Calculated properties

MoSSe [Imm2], sheet, 1 layer | SCAN | hole effective mass (harmonic mean over directions) 0.596 m_0
Al₂CdS₂O₂ [Imma] | LDA | hole effective mass (harmonic mean over directions) 0.539 m_0
molybdite (MoO₃) | GLLB-SC | hole effective mass (harmonic mean over directions) 1.703 m_0
Ge₂SnSiO₈ [Pmmm] | r2SCAN | hole effective mass (harmonic mean over directions) 1.493 m_0
BiSbSeTe2 [P2/m], sheet, 2 layers | PBE+D3(BJ) | hole effective mass (harmonic mean over directions) 0.233 m_0
δ-GaSe, sheet, 3 monolayers | rev-vdW-DF2 | hole effective mass (harmonic mean over directions) 1.849 m_0
NbTaLi₂O₆ [R3̄] | PBE | hole effective mass (harmonic mean over directions) 1.849 m_0 | shear modulus (VRH average) 98.20 GPa | aggregate Young's modulus Y (VRH) 239.7 GPa | stiffness matrix element C11 263.6 GPa | stiffness matrix element C12 49.66 GPa | stiffness matrix element C13 97.64 GPa
AgScP₂S₆ [P3̄1c], sheet, 2 monolayers | LDA (remark: doubtful) | hole effective mass (harmonic mean over directions) 2.301 m_0
SnSiO₄ [C222₁] | vdW-DF2 (remark: doubtful) | hole effective mass (harmonic mean over directions) 3.567 m_0
Cd2Hg2MgZnTe6 [C2] | PBEsol (remark: doubtful: it relaxed to a cell whose proportions differ from the given one's by over 8%) | hole effective mass (harmonic mean over directions) 0.109 m_0 | E_mix (ref. CdHgZnTe₃ and CdHgMgTe₃, both Imm2) -0.020 meV/atom
V₂CdMnO₇ [C2] | AM05 (remark: not the ground state; doubtful) | hole effective mass (harmonic mean over directions) 1.267 m_0
ZnMgSiGeO₆ [R3] | PBE (remark: doubtful) | hole effective mass (harmonic mean over directions) 2.897 m_0
2H-WTe₂ [P6₃/mmc], sheet, 2 monolayers | rev-vdW-DF2 | hole effective mass (harmonic mean over directions) 0.417 m_0
GeSe, sheet | r2SCAN | hole effective mass (harmonic mean over directions) 0.182 m_0
In₂CdS₄ [I4̄] | PBEsol | hole effective mass (harmonic mean over directions) 0.399 m_0 [expt.: In2CdS4 (Fd-3m): hole mass 0.3 m_e]
Al₂GaIn₃As₆ [Pm] | r2SCAN+D3(BJ) | hole effective mass (harmonic mean over directions) 0.136 m_0
LiSbO₂ [P4mm] | LDA | hole effective mass (harmonic mean over directions) 0.942 m_0
Cd₃F₂Br₃Cl [Fmm2] | PBEsol+D3(BJ) (remark: doubtful: it relaxed to a cell whose proportions differ from the given one's by over 8%) | hole effective mass (harmonic mean over directions) 1.832 m_0 | highest Γ-point phonon frequency of the simulation cell 475.5 cm-1 | E_mix (ref. Cd₃F₂Br₄ and Cd₃F₂Cl₄, both I4/mmm) -6.704 meV/atom
Al₅P₂As₃ [I4̄m2] | r2SCAN | hole effective mass (harmonic mean over directions) 0.305 m_0
Al₂GaInO₆ [Cm] | PBE (remark: doubtful) | hole effective mass (harmonic mean over directions) 1.033 m_0
ZrHfGe₂O₈ [P422] | vdW-DF-cx (remark: doubtful) | hole effective mass (harmonic mean over directions) 2.059 m_0
Sn₃Se₄S₂ [P1̄] | r2SCAN+D3(BJ) | hole effective mass (harmonic mean over directions) 0.895 m_0
Bi₂Sb₂S₃Te₃ [Cm] | PBE+D3(BJ) | hole effective mass (harmonic mean over directions) 0.199 m_0
BiSnSbTe₄ [C2/m], sheet, 2 monolayers | PBE | hole effective mass (harmonic mean over directions) 0.548 m_0